First-principles data

compound	case	theory	remark	avg. NN bond length at the Y atom [Å]	shortest distance from Y to an atom in its first coordination shell [Å]	largest distance from Y to a nearest neighbor [Å]	Y offset from the regular lattice position [Å]	⟨dNN⟩ of the replaced atom in the pure host [Å]
Y-doped β-Ga2O3 (C2/m, 8.33% of Ga sites substituted, 3.2×10²¹ cm⁻³)	neutral charge state, periodic dopant images, 6 O nearest neighbours, cell held at the pristine r2SCAN lattice, point symmetry m (Cs)	DFT-r2SCAN	not checked against measurements	2.211	2.130	2.300	0.26	1.998